First-principles data

| formula | space group | case | method | remark | result |
|---|---|---|---|---|---|
| α-Al2O3 | R-3c | Hf on Al's site next to Zr on Al's site, in its lowest form at each charge | DFT-HSE06 | not checked against measurements | lowest principal value of the elastic dipole (positive if it expands the crystal) (charge 0) 26.3 eV; middle principal value of the elastic dipole (positive if it expands the crystal) (charge 0) 41.7 eV; highest principal value of the elastic dipole (positive if it expands the crystal) (charge 0) 41.7 eV |
| 4H-SiC | P63mc | carbon-on-silicon antisite defect complexed with a silicon-on-carbon antisite defect, lowest-energy structure taken separately for each charge | DFT-r2SCAN | not checked against measurements | lowest principal value of the elastic dipole (positive if it expands the crystal) (charge +1, Fermi level at the valence band top) 0.2 eV; middle principal value of the elastic dipole (positive if it expands the crystal) (charge +1, Fermi level at the valence band top) 6.3 eV; highest principal value of the elastic dipole (positive if it expands the crystal) (charge +1, Fermi level at the valence band top) 10.9 eV |
| In1 P1 | - | phosphorus-on-indium antisite defect complexed with tin incorporated on the indium sublattice, lowest-energy structure taken separately for each charge | DD-r2SCAN | the pair may not be bound | lowest principal value of the elastic dipole (positive if it expands the crystal) (charge +2, Fermi level at the valence band top) -6.6 eV; middle principal value of the elastic dipole (positive if it expands the crystal) (charge +2, Fermi level at the valence band top) -6.2 eV; highest principal value of the elastic dipole (positive if it expands the crystal) (charge +2, Fermi level at the valence band top) 3.3 eV |
| monoclinic HfO2 | - | indium incorporated on the hafnium sublattice complexed with magnesium incorporated on the hafnium sublattice, lowest-energy structure taken separately for each charge | DFT-r2SCAN | not checked against measurements | lowest principal value of the elastic dipole (positive if it expands the crystal) (charge -1, Fermi level at the valence band top) -3.0 eV; middle principal value of the elastic dipole (positive if it expands the crystal) (charge -1, Fermi level at the valence band top) 2.9 eV; highest principal value of the elastic dipole (positive if it expands the crystal) (charge -1, Fermi level at the valence band top) 11.4 eV |
| zinc-blende GaAs | F-43m | Ga on As's site next to Mg on Ga's site, in its lowest form at each charge | DFT-r2SCAN | - | lowest principal value of the elastic dipole (positive if it expands the crystal) (charge +3, Fermi level at the valence band top) 10.2 eV; middle principal value of the elastic dipole (positive if it expands the crystal) (charge +3, Fermi level at the valence band top) 10.5 eV; highest principal value of the elastic dipole (positive if it expands the crystal) (charge +3, Fermi level at the valence band top) 10.5 eV |
| monoclinic ZrO2 | - | magnesium incorporated on the zirconium sublattice complexed with niobium incorporated on the zirconium sublattice, lowest-energy structure taken separately for each charge | DD-r2SCAN | not checked against measurements | lowest principal value of the elastic dipole (positive if it expands the crystal) (charge -1, Fermi level at the valence band top) -9.8 eV; middle principal value of the elastic dipole (positive if it expands the crystal) (charge -1, Fermi level at the valence band top) -4.8 eV; highest principal value of the elastic dipole (positive if it expands the crystal) (charge -1, Fermi level at the valence band top) -2.7 eV |
| rhombohedral LaAlO3 | - | magnesium incorporated on the aluminum sublattice complexed with strontium incorporated on the lanthanum sublattice, lowest-energy structure taken separately for each charge | DD-r2SCAN | rough, as the host's stress is far from linear; not checked against measurements | lowest principal value of the elastic dipole (positive if it expands the crystal) (charge 0) 6.6 eV; middle principal value of the elastic dipole (positive if it expands the crystal) (charge 0) 18.8 eV; highest principal value of the elastic dipole (positive if it expands the crystal) (charge 0) 20.4 eV |
| O1 Zn1 | - | gallium incorporated on the zinc sublattice complexed with a zinc-site vacancy, lowest-energy structure taken separately for each charge | DFT-HSE06 | not checked against measurements | lowest principal value of the elastic dipole (positive if it expands the crystal) (charge 0) 0.9 eV; middle principal value of the elastic dipole (positive if it expands the crystal) (charge 0) 1.5 eV; highest principal value of the elastic dipole (positive if it expands the crystal) (charge 0) 2.2 eV |
| HfZrO4 | Pc | C on O's site next to Mg on Hf's site, an ordered alloy, in its lowest form at each charge | DFT-r2SCAN | the supercell may bias an open shell's anisotropy; not checked against measurements | lowest principal value of the elastic dipole (positive if it expands the crystal) (charge -1, Fermi level at the valence band top) -1.9 eV; middle principal value of the elastic dipole (positive if it expands the crystal) (charge -1, Fermi level at the valence band top) 10.8 eV; highest principal value of the elastic dipole (positive if it expands the crystal) (charge -1, Fermi level at the valence band top) 15.8 eV |
| hafnon (HfSiO4) | - | ruthenium at an interstitial site, minimum-energy geometry along the jump path | DFT-PBEsol | the supercell may bias an open shell's anisotropy; not checked against measurements | lowest principal value of the elastic dipole (positive if it expands the crystal) (charge +1, Fermi level at the valence band top) 6.6 eV; middle principal value of the elastic dipole (positive if it expands the crystal) (charge +1, Fermi level at the valence band top) 12.6 eV; highest principal value of the elastic dipole (positive if it expands the crystal) (charge +1, Fermi level at the valence band top) 16.1 eV |
| bromellite (BeO) | - | germanium at an interstitial site, minimum-energy geometry along the jump path | DFT-HSE06 | a rival form or path lies close; not checked against measurements | lowest principal value of the elastic dipole (positive if it expands the crystal) (charge 0) 28.1 eV; middle principal value of the elastic dipole (positive if it expands the crystal) (charge 0) 37.5 eV; highest principal value of the elastic dipole (positive if it expands the crystal) (charge 0) 41.6 eV |
| cubic Sc2O3 | Ia-3 | Al on Sc's site next to Zr on Sc's site, in its lowest form at each charge | DD-r2SCAN | not checked against measurements | lowest principal value of the elastic dipole (positive if it expands the crystal) (charge +1, Fermi level at the valence band top) -8.9 eV; middle principal value of the elastic dipole (positive if it expands the crystal) (charge +1, Fermi level at the valence band top) -8.5 eV; highest principal value of the elastic dipole (positive if it expands the crystal) (charge +1, Fermi level at the valence band top) -7.1 eV |
| rock-salt TiC | Fm-3m | Be on Ti's site | DFT-PBEsol | not checked against measurements | lowest principal value of the elastic dipole (positive if it expands the crystal) -3.1 eV; middle principal value of the elastic dipole (positive if it expands the crystal) -3.1 eV; highest principal value of the elastic dipole (positive if it expands the crystal) -1.6 eV |
| Al1 N1 | - | calcium incorporated on the aluminum sublattice complexed with germanium incorporated on the aluminum sublattice, lowest-energy structure taken separately for each charge | DFT-r2SCAN | the pair may not be bound; not checked against measurements | lowest principal value of the elastic dipole (positive if it expands the crystal) (charge -2, Fermi level at the valence band top) 21.1 eV; middle principal value of the elastic dipole (positive if it expands the crystal) (charge -2, Fermi level at the valence band top) 32.4 eV; highest principal value of the elastic dipole (positive if it expands the crystal) (charge -2, Fermi level at the valence band top) 34.0 eV |
| zircon (ZrSiO4) | - | phosphorus incorporated on the silicon sublattice complexed with a zirconium-site vacancy, lowest-energy structure taken separately for each charge | DD-r2SCAN | not checked against measurements | lowest principal value of the elastic dipole (positive if it expands the crystal) (charge -1, Fermi level at the valence band top) -5.2 eV; middle principal value of the elastic dipole (positive if it expands the crystal) (charge -1, Fermi level at the valence band top) 6.8 eV; highest principal value of the elastic dipole (positive if it expands the crystal) (charge -1, Fermi level at the valence band top) 11.9 eV |
| cuprite (Cu2O) | - | germanium at an interstitial site, minimum-energy geometry along the jump path | DFT-HSE06 | a rival form or path lies close; not checked against measurements | lowest principal value of the elastic dipole (positive if it expands the crystal) (charge +2, Fermi level at the valence band top) 12.2 eV; middle principal value of the elastic dipole (positive if it expands the crystal) (charge +2, Fermi level at the valence band top) 12.8 eV; highest principal value of the elastic dipole (positive if it expands the crystal) (charge +2, Fermi level at the valence band top) 16.5 eV |